Computed values

Within PBE, NiPdGe2 (100) in Pmn2_1 (thickness t = 5.3 Å) is found to have a WF of 4.35 eV.
Within rev-vdW-DF2, a two-dimensional crystal of SnHf2S6 in C2/m (layer count 2) is found to have an energy of cleavage of 0.31 J m-2.
Within PBE, GeSi11 in P1 is found to have a lattice parameter along the a axis of 5.497 angstrom, a b of 6.732 angstrom and a cell parameter along the c axis of 7.773 angstrom.
Within PBEsol, an oxygen dopant on a nitrogen site (ON) in Ti2CN in I4_1/amd (1 out of 8) (remark: doubtful: it includes the strain energy of another functional's geometry) is found to have a substitutional energy of -1.52 eV.
Sb substituting for Pb (site 3 of 3) in Pb3ZrTi2O9 in P4mm (1 in 6) was studied in vdW-DF-cx (remark: doubtful: it includes the strain energy of another functional's geometry), where its substitutional energy equals 1.70 eV.
Within rev-vdW-DF2, a sheet of GeSb2Se4 in R3m (2 layers) (remark: doubtful) is found to have a WF of 5.80 eV.
A (11-20)-oriented film of AlScN2 (t_film ≈ 8 Å, surface ∥ parent {110}_cubic, outermost Al → Ga) was studied in PBE, where its calculated lowest direct bandgap equals 0.799 eV.
Within revPBE, CoAgCu3 in Imm2 is found to have a density of electronic states g(E) within roughly 0.2 eV on either side of the Fermi level of 0.840 states/eV per atom, a spin polarisation near the Fermi level of -66.80 % and a largest local magnetic moment (spin contribution) of 1.615 μB.
Within PW91, Ge5Si (010) in Imm2 (18.2-Å-thick slab passivated with hydrogen) (remark: doubtful: it includes the strain energy of another functional's geometry) is found to have a surface energy γ relative to the bulk crystal and gas-phase H2 of 0.360 J m-2.
Within LDA, a sheet of Mo2TeSSe2 is found to have an ionization potential of 5.48 eV.
Within rev-vdW-DF2, MoNb2CN2 (11-20) in P-6m2 (thickness t = 4.4 Å) is found to have a density of electronic states g(E) within roughly 0.2 eV on either side of the Fermi level of 0.786 states/eV per atom.
Within PET-MAD-S 1.6+D3(BJ) (machine-learned potential), In2SeS in R3m is found to have a C44 of 10.19 GPa.
Within PBE, pyrite-type platinum dibismuthide (001) in Pa-3 (thickness t = 6.7 Å) is found to have a WF of 4.27 eV.
NbTiC in P3m1 was studied in PET-MAD-S 1.6 (machine-learned potential), where its mean atomic volume equals 13.6 Å³/atom.
Within PBEsol, Fe2LaAsN in Cmcm is found to have a mean atomic volume of 14.0 Å³/atom.
Within LDA, a neutral V-on-Ga antisite in GaVC2 in R3m (28-atom cell, from the pure elements) (remark: doubtful: it includes the strain energy of another functional's geometry) is found to have a ΔEf of -0.59 eV.
Within PBE+D4, a sheet of InGaTe2 in P63mc (1 layer) (remark: doubtful) is found to have a conduction band minimum below the vacuum level of 3.85 eV.
CrFeS2 in P-3m1 was studied in LDA, where its magnetic moment per atom equals 1.47 Bohr magnetons per atom.
A neutral missing nitrogen atom (VN) (next to 3 Mo and 3 Nb) in MoNb2N3 in P-6m2 (periodic cell with 24 atoms) was studied in PBEsol, where its mean radial displacement of the defect's first coordination shell (positive outward) equals 0.002 angstrom and its maximum host-atom displacement equals 0.079 angstrom.
TiGeSi (001) in C2/c (thickness t = 4.4 Å) was studied in PBE, where its average distance from each atom to its closest neighbor equals 2.532 angstrom, its film thickness (nucleus to nucleus) equals 2.453 angstrom and its smallest interatomic separation equals 2.418 angstrom.
Within PBE, a (10-10)-oriented film of palladium ditelluride (~11 Å thick, outermost Te replaced by S) is found to have a WF of 5.25 eV.
Within PET-OMAD-S (machine-learned potential), a neutral missing silicon atom (VSi) (10-fold site) in TaTiSi4 in F222 (36-atom simulation cell, with respect to the elemental phases) is found to have a ΔEf of 2.25 eV.
Within r2SCAN, a neutral missing silicon atom (VSi) in SnGeSi2O8 in Cmmm (periodic cell with 24 atoms) is found to have a calculated widest gap in the density of states around EF of 3.207 eV and a calculated E_gap (HOMO-LUMO) of 0.000 eV.
A niobium dopant on a hafnium site (NbHf) (site 3 of 3) in HfSiC2 in P3m1 (1 out of 12) was studied in PBEsol, where its net spin magnetisation per cell equals 0.990 μB and its largest local magnetic moment (spin contribution) equals 0.078 μB.